Computed values

When the reaction GeH3SiH3(g) → GeH3* + SiH3* (dissociative adsorption; the two halves go to opposite ends of two neighbouring dimers) at whichever two nearby dimer atoms give the lowest path (bare Si and bare Si) on clean (001) surface of silicon with 2×1 periodicity (periodic surface cell, 2.36 nm²) is calculated with rev-vdW-DF2//r2SCAN+rVV10 (remark: not checked against measurements), the energy of adsorption before reaction, with negative values for bound states is -0.68 eV and the product energy referenced to the separated reactants, at the energetically preferred site found is -2.36 eV.
We ran optB86b-vdW on r2SCAN geometries on Co diffusion via vacancies in MoN (Pnma) (on the Mo site, paired with a V_Mo, axes b < c < a) (remark: not checked against measurements; the perfect host can distort, which makes this less sure; activation energies built on it missed their lab check) and found that its activation energy for migration in the [010] direction is 2.22 eV, its upper bound on the migration barrier within the (100) plane is 2.72 eV and its highest saddle-point energy for solute jumps, relative to the most stable solute–vacancy pair is 0.94 eV.
When the V$_{Ge}$–V$_{Si}$ center in zinc-blende SiGe (ordered alloy, lowest-energy configuration for each charge state) is calculated with HSE (remark: the spin is unsure; not checked against measurements), the relaxation volume for q = -2, E$_{F}$ at the VBM is -27.0 Å3, the ΔV$_{rel}$ (q = -2, E$_{F}$ = E$_{C}$) is -21.4 Å3, the linear strain dependence of the formation energy under in-plane biaxial tension on (001), defect charge -2, Fermi level pinned at the valence band edge is 186 meV/%, the minimum ∂E$_{form}$/∂ε over orientations, uniaxial tension along [110] with lateral relaxation, charge state -2, Fermi level at E$_{v}$ is 65 meV/% and the upper limit over orientations of the formation energy vs. tensile strain slope, uniaxial stress along [110], charge -2, Fermi energy at the valence band edge is 113 meV/%.
We ran r2SCAN+rVV10 on Al on Sn's site in free-standing monolayer 1T-SnS2 (remark: not checked against measurements) and found that its formation energy when neutral (from fcc Al and α-Sn) is -0.17 eV.
We ran ωB97M-V//r2SCAN+rVV10 on a full inhibitor layer of 1,2-ethanedithiol (bound by ethanedithiol → C2H5S2* + H*, opening a bond of the surface) on amorphous SiO2 with 4.1 OH per nm² (1.45 nm² cell, 3.4 molecules per nm²) (remark: r2SCAN+rVV10 missed its lab check on layers' densities and losses; one patch of a glass that a learned potential made; sensitive to the site; the slab has a lower form; this layer may not form) and found that its mean ΔE$_{rxn}$ per molecule is -0.40 eV and its reaction energy for refilling the vacancy left by the most weakly bound molecule is -0.33 eV.
We ran r²SCAN on the O$_{N}$–H$_{i}$ center in sinoite (Si$_{2}$N$_{2}$O) (charge state 0) and found that its q$_{Bader}$(N) for one atom 3.2 Å from the defect center is -2.30 e, its q$_{Bader}$(Si) for one atom 3.4 Å from the defect center is 3.16 e, its q$_{Bader}$(N) for one atom 3.4 Å from the defect center is -2.30 e, its q$_{Bader}$(O) for one atom 3.5 Å from the defect center is -1.63 e, its q$_{Bader}$(N) for one atom 3.7 Å from the defect center is -2.30 e and its q$_{Bader}$(N) for one atom 3.8 Å from the defect center is -2.31 e.
When Si$_{C}$ in 3C-SiC (lowest-energy structure taken separately for each charge) is calculated with DD-r2SCAN (remark: not checked against measurements), the minimum principal component of the elastic dipole tensor, charge state +1, Fermi level at the valence band maximum (positive for expansion) is 15.5 eV, the intermediate principal value of the elastic dipole tensor (positive = expansive) for charge state +1, Fermi level at the VBM is 24.5 eV and the maximum eigenvalue of the elastic dipole tensor P$_{ij}$ for q = +1 and E$_{F}$ = E$_{VBM}$ (positive = expansive) is 24.5 eV.
When the reaction of the HF$_{2}$⁻ anion with Si(OH)$_{3}$–NHBH$_{2}$ (model compound for SiBN) that cleaves the Si–N linkage in water (3 extra explicit H2O, [etchant] = 1 M, associative pathway) is calculated with PBE0-D3(BJ)/SMD//B3LYP-D4 (remark: this method missed its lab check; in ωB97M-V/SMD it lies below a neighboring minimum, so is no barrier from that side), the G(TS2) − G(separated reactants) for H transfer at 25 °C is 66.4 kJ mol⁻¹.
We ran ωB97M-V//r2SCAN+rVV10 on the reaction O-H* + O-ZrCl3* → (O)2ZrCl2* + HCl (later ligand exchange; following O-H* + ZrCl4 → O-ZrCl3* + HCl; the grafted Zr is bonded to one O and one OH of the surface) on amorphous InGaZnO$_{4}$ with a surface OH concentration of 6.9 per nm² (periodic surface cell, 1.16 nm²) (remark: not checked against measurements; one patch of a glass that a learned potential made) and found that its reaction energy to the separated products is 1.43 eV.
When hydrolytic Si–O cleavage facilitated by aqueous F⁻ in a Si(OSiH$_{3}$)$_{2}$(OH)-OSiH$_{3}$ cluster representing SiO$_{2}$ (3 extra explicit H2O, [etchant] = 1 M, associative pathway) is calculated with ωB97M-V/SMD//B3LYP-D4 (remark: this method missed its lab check), the E$_{el}$(INT3, adduct) − E$_{el}$(separated reactants) is -21.2 kJ mol⁻¹, the electronic energy of TS4 (Si–O bond cleavage) relative to the separated reactants is -17.9 kJ mol⁻¹ and the electronic energy ΔE of the product complex referenced to the free reactants is -51.8 kJ mol⁻¹.
When the reaction HfCp2Cl2 → Hf(C5H5)2Cl* + Cl* (HfCp2Cl2 = dichlorobis(cyclopentadienyl)hafnium) on pristine Cu(111) (simulation cell cross-section 0.88 nm²) is calculated with optB88-vdW//r2SCAN+rVV10 (remark: not checked against measurements), the reaction energy with the products still adsorbed, referenced to the separated reactants is -0.48 eV.
We ran rev-vdW-DF2 on Rh(cyclo[CCHCHCHCH])(C2H4)2 adsorbed on Si-terminated MnP-type RhSi(011) (axes b < a < c) and found that its sum of net atomic Bader charges over the adsorbate is -0.90 e, its work-function difference between the surface with and without the adsorbate, one adsorbate per 1.58 nm² is -0.59 eV and its top harmonic vibrational frequency of the adsorbed species is 3117 cm^-1.
We ran TASK on near-interface oxygen vacancy in a-Al$_{2}$O$_{3}$/a-InGaZnO$_{4}$ (z = 3.2 Å into a-Al$_{2}$O$_{3}$ (z = 0 at interface 1), bonding neighbors: 4 Al) (remark: one site in one model; one charge is only metastable; the defect moves or rebonds away from this site; a lower structure may be missing; the same calculation in HSE06 missed its lab check) and found that its Fermi level above the amorphous InGaZnO$_{4}$ VBM at which charge states +2 and +1 have equal formation energy is 3.46 eV and its Fermi level above the amorphous InGaZnO$_{4}$ VBM at which charge states +2 and 0 have equal formation energy is 3.13 eV.
When gaseous WOCl2 (10 Pa mixed with 100 Pa of N$_{2}$) is calculated with unimolecular rate theory on ωB97M(2)//PBE0-D3(BJ) (remark: the same calculation in ωB97M-V missed its lab check on main-group rates; a ground state's spin is unsure), the log10(k$_{max}$ / s⁻¹) for total one-step unimolecular decomposition at 100 °C, with k$_{max}$ an upper bound is -48.4, the log10(k$_{max}$ / s⁻¹) for total one-step unimolecular decomposition at 200 °C, with k$_{max}$ an upper bound is -35.5, the log10(k$_{max}$ / s⁻¹) for total one-step unimolecular decomposition at 300 °C, with k$_{max}$ an upper bound is -27.1 and the log10(k$_{max}$ / s⁻¹) for total one-step unimolecular decomposition at 400 °C, with k$_{max}$ an upper bound is -21.3.
When substitutional Er on the Sn site in α-SnO (P4/nmm) (dopant-favourable growth limit, (Δμ_Er, Δμ_Sn) = (-5.68, 0) eV with respect to the elements) is calculated with r2SCAN+rVV10 with HSE06 band edges + a hydrogenic model with r2SCAN's band mass (remark: an unsure finite-size correction; the guest's 4f shell is frozen; not checked against measurements), the formation energy at the VBM for charge state 0 is 2.04 eV.
When the F$_{N}$–F$_{N}$ center in wurtzite GaN (P6$_{3}$mc) (charge +2, atom: F with 3 Ga at 2.03 to 2.11 Å, 1 N at 2.51 Å and 1 F at 2.53 Å, part of the defect) is calculated with r2SCAN ΔSCF (remark: such values missed their lab check, which had only other elements), the F 1s BE shift referenced to the fluorine-on-nitrogen defect with charge +2 is -0.94 eV, the F 1s initial-state CLS vs. F_N (q = +2) is -0.97 eV and the final-state component of the F 1s CLS (vs. F_N with q = +2) is 0.03 eV.
When an O atom (bonded to 1 In, 1 Ga and 1 Zn; 2.69 Å from the defect) at interstitial H (charge +1; as a hydroxyl; nearest metals Zn at 2.3 Å, Zn at 2.5 Å, Ga at 2.5 Å, In at 2.9 Å and Ga at 3.0 Å) in a-InGaZnO (In:Ga:Zn = 1:1:2) is calculated with r²SCAN (remark: such values missed their lab check; a learned potential made the glass; the sign means little, as η is near 1), the C_Q (e²qQ/h) of ¹⁷O is 4.31 MHz and the EFG asymmetry parameter η is 1.
We ran ωB97M-V//ωB97X-D3(BJ) on the gas-phase dissociation Ir(hfac)(C2H4)⁻ → Ir(hfac)⁻ + C2H4 (hfac: hexafluoroacetylacetonato) (remark: not checked against measurements; spin-contaminated) and found that its E$_{diss}$ at 0 K is 2.64 eV.
We ran ωB97M-V//ωB97X-D3(BJ) on the gas-phase dissociative electron attachment e⁻ + Ga(SiMe3)Cl2 → GaCl2⁻ + SiMe3 (remark: not checked against measurements) and found that its thermodynamic threshold energy at 0 K is 0.08 eV.
We ran ωB97M-V/SMD//B3LYP-D4 on aqueous SiH-O at a corner of the cage Si4O6, whose other corners bear H (before any attack on the bond shown by the dash) and found that its Wiberg index of the scissile Si–O bond to the leaving group is 0.71, its IAO charge on the central Si atom is 1.65 e, its net atomic charge of the leaving O from IAO population analysis is -1.01 e, its energy of the highest occupied molecular orbital is -12.012 eV and its LUMO level (possibly a diffuse orbital) is 0.923 eV.
When the V$_{Ga}$–H$_{i}$ center in cubic GaAs (charge 0, spin 1, about Cs symmetry, nucleus: As with 3 Ga at 2.44 to 2.46 Å, with the most spin, mean of 2 alike) is calculated with PBEsol on HSE06 geometries (remark: the ground state is unsure; not a gapped ground state in this method; the isotropic part lacks core polarization; in a test radical the isotropic part was over 25% off the all-electron value), the ⁷⁵As isotropic hfcc is 102 MHz and the ⁷⁵As anisotropic hyperfine constant b (A∥ = a + 2b) is 44.1 MHz.
When NaCl-type SnAs (relaxed using the r2SCAN functional) is calculated with LAK + Boltzmann transport with a constant relaxation time (remark: the same calculation in r2SCAN missed its lab check on Hall coefficients for a constant mean free path), the 295 K ordinary Hall coeff. (low field, − for electrons, + for holes) is -2.02 ×10⁻¹⁰ m³/C.
When the V_O+H complex in a-InGaO with In:Ga = 1:1 (q = -1, H–Ga = 1.64 Å, H–In = 1.91 Å, nearest O at 2.29 Å from H) is calculated with r²SCAN (remark: a learned potential made the glass; this method's wavenumbers just missed their lab check), the highest-frequency H vibrational mode (harmonic) is 1811 cm^-1 and the net Bader charge of H is -0.49 e.
When near-interface regular Hf–O bond, a-HfO$_{2}$ on a-In$_{2}$O$_{3}$ (2.0 Å into the amorphous HfO2 from interface 1, total charge 0, reaction: Hf-O + H2 → Hf-H + H-O) is calculated with RPBE (remark: one path at one site in one model; may include a change elsewhere in the stack; not checked against measurements), the forward activation energy is 0.92 eV, the backward barrier is 0.52 eV and the reaction energy ΔE$_{r}$ (E$_{FS}$ − E$_{IS}$) is 0.41 eV.